Crystal & Symmetry & Method & Result & measured \\
\hline
tetragonal perovskite lead titanate & - & r2SCAN+U & κ$_{ph}$,a (300 K, r2SCAN+U BTE) 6.76 W m⁻¹ K⁻¹; b-axis lattice thermal conductivity κ$_{l}$ at T = 300 K from Boltzmann transport theory at the r²SCAN+U level 6.76 W m⁻¹ K⁻¹; c-axis lattice thermal conductivity at 300 K from the Boltzmann transport equation with r2SCAN+U 3.81 W m⁻¹ K⁻¹; largest eigenvalue of κ$_{lat}$ (r2SCAN+U, phonon BTE, T = 300 K) 6.76 W m⁻¹ K⁻¹; mean free path at which the normalized cumulative κ$_{ph}$ reaches 0.5 at 300 K in r²SCAN+U BTE calculations 24.9 nm; r2SCAN+U BTE mean phonon thermal conductivity at 300 K neglecting phonon-isotope scattering 5.79 W m⁻¹ K⁻¹ & thermal conductivity 2 W/(m K) (single crystal) \\
orthorhombic Sr$_{4}$Cu$_{3}$Mn$_{2}$O$_{4}$Se$_{4}$ & Ibam & r2SCAN & magnetic moment 0.00 μB per atom & - \\
orthorhombic Mg$_{5}$In$_{2}$ & Ibam & r2SCAN & crystallographic density D$_{x}$ 3.64 g cm⁻³; E$_{compound}$ − E$_{competing}$ phases -1 meV per atom; cohesive energy 2.03 eV/atom; electronic DOS g(E$_{F}$) 0.35 per eV per atom & - \\
tetragonal Ti$_{2}$ZnIn (1 0 0) & P4/mmm & PBEsol & surface formation energy 1.68 J/m^2 & - \\